First-principles data

Compound	Space group	Case	Method	Remark	Specific surface energy [J/m2]
Sc2B3O	R-3m	(0001) surface	r2SCAN meta-GGA	-	0.13
RuSe2(210) surface	Pa-3	-	r2SCAN meta-GGA	-	1.33
ScYLiNaSeS3(0001) surface	R3m	-	r2SCAN meta-GGA	may be polar	1.34
L10 HgPt(100) surface	-	-	DFT (PBEsol)	-	1.06
CdBi2Se4(0001) surface	R-3m	-	r2SCAN+D4	-	0.13
c-BN(331) surface	-	-	r2SCAN meta-GGA	may be polar	4.00
SnInBa4Sb2O12(11-26) surface	R-3m	-	DFT (PBEsol)	-	0.89
GaHfRu2(210) surface	Fm-3m	-	r2SCAN meta-GGA	-	2.34